Calculated properties

- InSb3S6 (Cmc21), sheet, 2 layers: LDA E_vac − E_VBM 6.02 eV
- Pt3AuPd2Cu6 (I4mm): PET-OMat-S (machine-learned potential) formation energy from the elements -0.12 eV atom⁻¹
- CsTlTaCl6 (P3m1): r²SCAN (remark: doubtful: the cell and its end members may not have kept one structure) enthalpy of mixing ΔH_mix from the P-3m1 end members Cs2TaCl6 and Tl2TaCl6 2.075 meV/atom
- Zr2AuAg (I4/mmm), (100) surface, 10.6 Å film: HISS N(E) within ~0.2 eV of EF 0.889 states/eV per atom
- Sc2ZrIn, film with its surfaces parallel to the (100) planes, thickness ≈ 13 Å, indexed as {110} in the underlying tetragonal cell: HISS vacuum work function 3.58 eV
- Ga6As5Sb (Pm), substitutional indium impurity at the gallium site (In_Ga) (site 2 of 6), substituted fraction x = 1/24: vdW-DF2 (remark: doubtful: it includes the strain energy of another functional's geometry) energy of substitution 0.29 eV
- MgTaN2 (I41/amd): GGA-PBEsol volume 10.1 Å³/atom
- Ga2Al3P5 (C2), (100) surface plane, thickness t = 8.6 Å: GW (G0W0 from r2SCAN) computed minimum direct band gap 1.894 eV
- Sc2AlN3 (P21/m), (100) surface, 10.6 Å film: r2SCAN+D3(BJ) vacuum work function 3.57 eV
- Y2ZrO5 (C2/c), neutral zirconium vacancy (V_Zr), 32-atom host supercell, chemical potentials taken from the elemental phases: r²SCAN (remark: doubtful: the cell, or its vacuum, may be too small for this result) E_f 16.25 eV
- Mn4RuCo3 (Pmmm), Cu substituting for Co (site 1 of 2), 1 in 12: PET-OMat-S (machine-learned potential) energy of substitution 0.63 eV
- Ba3Zn2Sn2 (C2/m): r²SCAN lattice parameter a 12.62 angstrom, unit-cell parameter b 5.098 angstrom, c-axis length 8.250 angstrom
- W2Ir5Pt (Amm2), substitutional silver impurity at the iridium site (Ag_Ir) (site 2 of 3), substituted fraction x = 1/20: r²SCAN N(E) within ~0.4 eV of EF 0.658 states/eV per atom
- In4Al3P3As4 (Cm), substitutional germanium impurity at the aluminum site (Ge_Al) (site 2 of 3), substituted fraction x = 1/9: GAM (remark: doubtful: it includes the strain energy of another functional's geometry) energy of substitution 0.43 eV
- TaWN2 (Cmc21), (110) surface plane, thickness t = 12.2 Å: HSE06 computed E_gap 0.00 eV
- M'-type ytterbium orthotantalate: r²SCAN lattice parameter a 5.050 angstrom, unit-cell parameter b 5.407 angstrom, c-axis length 5.228 angstrom, calculated density 9.779 g cm⁻³, average nearest-neighbour interatomic distance 1.968 angstrom, conventional unit cell angle β 96.00 deg